Task: estimate the DFT (LDA) result for Hf5ZrNi3Pt3Ge6 [Pmm2] (remark: doubtful: it includes the strain energy of another functional's geometry).
Answer: excess enthalpy over a mechanical mixture of P-4m2 Zr2NiPtGe2 and P-4m2 Hf2NiPtGe2 -1.897 meV/atom